Simulation summary

Crystal, Symmetry, Case, Method, Remark, Specific surface energy [J/m²]
HgZn3S3Se(11-20) surface, R3m, 7.8 Å slab, hybrid DFT (HSE06), -, 0.3
rhombohedral KO3I(11-20) surface, R3m, 9.2 Å slab, DFT (r2SCAN), -, 0.2
Pt2AgZn2(101) surface, P4/mbm, 10.5 Å slab, PET-MAD-S 1.6 (machine-learned potential), -, 1.6
Hg2STe, I-42d, "(110) surface, 8.8 Å film", N12-SX, doubtful: it includes the strain energy of another functional's geometry, 0.1
W2MoCo3(110) surface, Pmm2, 8.5 Å slab, DFT (PBEsol), -, 2.8
Pb3SnSe3Te(110) surface, P4mm, 15.7 Å slab, HISS, doubtful: it includes the strain energy of another functional's geometry, 0.2
Sc3Pt2Al(100) surface, Immm, 5.3 Å slab, r2SCAN+SOC, doubtful: it includes the strain energy of another functional's geometry, 1.6
Ti4Nb4Zn(100) surface, I4/mmm, 14.0 Å slab, DFT-LDA, doubtful: it includes the strain energy of another functional's geometry, 2.6
Pt2AgGa2(100) surface, P4/mbm, 3.7 Å slab, DFT (r2SCAN), -, 1.5
ZrTiC2(11-20) surface, R-3m, 6.4 Å slab, PET-OMat-S (machine-learned potential), -, 3.0
UCu2P2(11-20) surface, P-3m1, 7.7 Å slab, hybrid DFT (HSE06), doubtful: it includes the strain energy of another functional's geometry, 1.1
Ag2MnCr2S6(010) surface, C2/m, 15.4 Å slab, r2SCAN+rVV10, doubtful: it includes the strain energy of another functional's geometry, 0.8
Ti5TaCo4(110) surface, P4/mmm, 4.2 Å slab, DFT (r2SCAN), doubtful, 2.2
Ti2MoCu(110) surface, Fm-3m, 8.7 Å slab, PET-OMAD-S (machine-learned potential), -, 2.2
Zr4Co(010) surface, Ibam, 12.6 Å slab, DFT (PBEsol), -, 1.6
Ba3Al2Sn2(100) surface, Immm, 9.1 Å slab, DFT (r2SCAN), -, 0.7